With DFT (r2SCAN), we obtain for Si at the Zn position in chalcopyrite ZnGeAs2 [I-42d] (substitution level 1/16) a lattice constant a of 5.684 Å, a lattice constant c of 11.26 Å, a mean distance from the doped site to its 4 nearest neighbours of 2.412 Å and a change in volume per atom of 0.980 %.

Calculations on a (100) slab of Ba2As (thickness ≈ 10 Å, Sr substituted for the outermost Ba) with HISS+SOC yield a calculated band gap of 0.00 eV.

Calculations on Li at the Cu position in L1₁-ordered PtCu (substitution level 1/16) with TASK yield a density of states within about 0.4 eV of the Fermi level of 0.422 states/eV per atom.

Calculations on Ag substituting for Po in Hg2PoTe [P4/mmm] (1 in 8) with DFT (r2SCAN) yield a density of states within about 0.4 eV of the Fermi level of 0.498 states/eV per atom.

Calculations on a (010) film of WIrCo2 (about 9 Å thick ({10-10} on the underlying hexagonal axes), with Rh for the outermost Ir) with SOGGA yield a density of states within about 0.2 eV of the Fermi level of 1.097 states/eV per atom, a spin polarisation near the Fermi level of -4.67 % and a largest spin moment on one atom of 0.617 μB.

With rVV10, we obtain for Mo2V2S3Se5 [Pm] a density of states within about 0.4 eV of the Fermi level of 0.580 states/eV per atom.

With DFT (r2SCAN), we obtain for Cu3Sn [P63/mmc] a lattice constant a of 5.522 Å, a lattice constant c of 4.255 Å, a density of 9.142 g/cm³, a mean distance to the nearest neighbour of 2.611 Å and a shortest distance between two atoms of 2.573 Å. In experiments on Cu3Sn (orthorhombic Cu3Ti type, Pmmn), the density is 8.9 g/cm³.

With PET-OMat-S (machine-learned potential), we obtain for Zr at the W position in triclinic WTi2VC4 [P-1] (substitution level 1/4) a substitution energy of -1.14 eV.

Calculations on W at the Nb position in tetragonal ordered Ta0.5Nb0.5Mo3 [P4/mmm] (substitution level 1/4) with DFT (PBEsol) yield a substitution energy of 0.20 eV.

Calculations on As at the Te position (site 4 of 4) in monoclinic Pb4SnSTe4 [Cm] (substitution level 1/12) with vdW-DF2 yield a substitution energy of 1.34 eV.

Calculations on the (001) orthorhombic AuSnSb surface [Pbca] (slab thickness = 19.7 Å) with DFT (r2SCAN) yield a surface energy of 0.55 J/m².

With hybrid DFT (HSE06), we obtain for the (100) tetragonal TiMoCu surface [P4/nmm] (slab thickness = 7.8 Å) (remark: doubtful: it includes the strain energy of another functional's geometry) a surface energy of 2.76 J/m².